{"compound": "tetragonal CaNi2Ga2 intermetallic", "space_group": "P4/nmm, #129", "method": "r2SCAN", "remark": "metallic, and in good metals electrons carry most of the heat", "bulk-to-shear modulus ratio": 4.09, "longitudinal speed of sound [km/s]": 4.63, "transverse acoustic velocity [km/s]": 1.99, "mean sound speed [km/s]": 2.25, "characteristic Debye temperature Θ [K]": 263, "amorphous limit of the lattice thermal conductivity [W/mK]": 0.74}
{"compound": "orthorhombic cesium potassium indium arsenide Cs2KInAs2", "space_group": "Ibam, #72", "method": "r2SCAN+rVV10", "V_zz at the Cs nucleus [×10²¹ V/m²]": -8.27, "asymmetry parameter η of the Cs EFG tensor": 0.52, "magnitude of e²qQ/h at the Cs site [MHz]": 0.686, "highest ν_NQR(Cs) [MHz]": 0.143, "V_zz at the K nucleus [×10²¹ V/m²]": -2.98, "asymmetry parameter η of the K EFG tensor": 0.72}
{"compound": "orthorhombic CrNi3Rh4 intermetallic", "space_group": "Pmma, #51", "method": "r2SCAN", "enthalpy of formation [eV atom⁻¹]": -0.02}
{"compound": "tetragonal neodymium magnesium germanide Nd2MgGe2", "space_group": "P4/mbm, #127", "method": "r2SCAN", "magnitude of e²qQ/h at the Ge site [MHz]": 42.3, "highest ν_NQR(Ge) [MHz]": 6.48}
{"compound": "tetragonal ordered NbGe0.5Si0.5Sb", "space_group": "P-4m2, #115", "method": "r2SCAN", "mean atoms-in-molecules (AIM) basin volume for Nb [Å^3]": 15.0, "mean atoms-in-molecules (AIM) basin volume for Ge [Å^3]": 17.6, "mean atoms-in-molecules (AIM) basin volume for Si [Å^3]": 16.7, "mean atoms-in-molecules (AIM) basin volume for Sb [Å^3]": 23.9}
{"compound": "cubic lanthanum plutonium oxide La2Pu2O7", "space_group": "Fd-3m, #227", "method": "r2SCAN", "d_NN(Pu–O) [Å]": 2.22, "d_NN(La–O) [Å]": 2.41}
{"compound": "tetragonal Ca4Ag intermetallic", "space_group": "I-42d, #122", "method": "r2SCAN", "enthalpy of formation [eV atom⁻¹]": -0.09}
{"compound": "orthorhombic SrCa5Ga6 intermetallic", "space_group": "Cmmm, #65", "method": "r2SCAN", "imaginary part of the dielectric constant due to interband transitions at 0.5 eV": 56, "imaginary part of the dielectric constant due to interband transitions at 0.75 eV": 26, "imaginary part of the dielectric constant due to interband transitions at 1 eV": 17, "imaginary part of the dielectric constant due to interband transitions at 1.25 eV": 19, "imaginary part of the dielectric constant due to interband transitions at 1.5 eV": 19, "imaginary part of the dielectric constant due to interband transitions at 2 eV": 10}